Computed values

the W-Ni compound WNi (P4/mmm) (on the lattice of WIr) was studied in LDA, where its magnetic moment equals 0.0 μB per atom.

Within PBEsol, CdS (cadmium sulfide) (P63mc) is found to have a lattice constant a of 4.120 Å, a lattice constant c of 53.78 Å, a density of 4.856 g/cm³, a mean distance to the nearest neighbour of 2.522 Å, a shortest distance from S to its first shell of neighbours of 2.521 Å and a longest distance from S to its first shell of neighbours of 2.523 Å. In experiments on CdS (greenockite, P63mc), the density is 4.8 g/cm³ (specific gravity of mineral).

the Au-Pd-In compound Au2Pd3In (P-6m2) was studied in r2SCAN, where its density equals 13.41 g/cm³, its mean distance to the nearest neighbour equals 2.807 Å, its lattice constant a equals 2.900 Å, its lattice constant c equals 14.08 Å and its mean distance from the Pd site to its 12 nearest neighbours equals 2.842 Å.

the Hf-Pt-Cu-Zn compound HfPtCuZn (F-43m) was studied in PBEsol (remark: without LO-TO splitting), where its highest zone-center phonon equals 167 cm⁻¹.

Within HSE06, K3RbLi2Bi2 (Pm) is found to have a volume of 39 Å³ per atom.

Within HSE06, YAlO3 (yttrium aluminum oxide) (R-3c) (remark: doubtful: it includes the strain energy of another functional's geometry) is found to have a formation energy of -3.5 eV per atom. In experiments on YAlO3 (perovskite, Pnma), the formation enthalpy is -1813.4 kJ/mol (298 K).

Within r2SCAN, Rb2TiBr2Cl4 (I4/mmm) is found to have a volume of 30 Å³ per atom.

Mg4InGaSb2N8 (Pm) was studied in MACE-MPA-0 (machine-learned potential), where its formation energy equals -0.4 eV per atom.

Within MACE-MPA-0 (machine-learned potential), the Y-Ni-Cu compound Y2NiCu (Amm2) (remark: without LO-TO splitting) is found to have a highest zone-center phonon of 173 cm⁻¹.

TiWSe2Te2 (P3m1) was studied in PBEsol, where its density of states within about 0.2 eV of the Fermi level equals 0.358 states/eV per atom.

Within HSE06, Mg3PbSe4 (magnesium lead selenide) (Pmmm) is found to have a formation energy of -1.1 eV per atom.

MnZn2CoSe4 (P-42m) was studied in r2SCAN, where its volume equals 23 Å³ per atom.

HfNCl (Pmmn) was studied in rev-vdW-DF2, where its lowest optical phonon at the zone centre (negative if imaginary) equals 85.16 cm⁻¹, its mean lattice thermal conductivity at 300 K equals 13.92 W/(m K) and its mean lattice thermal conductivity at 300 K with a single isotope of each element equals 14.22 W/(m K).

Within AM05, MgCdSSe (Pmm2) (at 0.5 GPa) is found to have a calculated smallest direct gap of 1.653 eV.

CsRbLi2ZrSe4 (P2) was studied in N12-SX, where its calculated band gap equals 3.5 eV.

Within PBEsol, Sn4Ge (tin germanide) (I4/m) is found to have a calculated band gap of 0.0 eV.